We ran CCSD(T)//ωB97X-D3(BJ) on the gas-phase dissociative electron attachment e⁻ + AcOEt → CH3CHOC(O)CH3 + H⁻ (parent molecule: ethyl acetate) (remark: not checked against measurements) and found that its thermochemical threshold at 0 K is 3.43 eV.
When the gas-phase dissociative electron attachment e⁻ + RhCp(C2Me2)(CO) → Rh(C2Me2)(CO)⁻ + Cp (C2Me2: 2-butyne) is calculated with PBE0-D3(BJ)//ωB97X-D3(BJ) (remark: not checked against measurements), the thermochemical threshold at 0 K is 1.81 eV.
When dissociative ionization of gas-phase PH2Br by electron impact to give PH2⁺ + Br + 2e⁻ is calculated with PBE0-D3(BJ)//ωB97X-D3(BJ) (remark: not checked against measurements), the thermochemical threshold at 0 K is 12.73 eV.
When the gas-phase electron-impact dissociative ionization e + Co(CO)(NO)(PF3) → Co(CO)(PF3)⁺ + NO + 2e is calculated with ωB97M-V//ωB97X-D3(BJ) (remark: not checked against measurements; spin-contaminated), the thermochemical threshold at 0 K is 8.26 eV.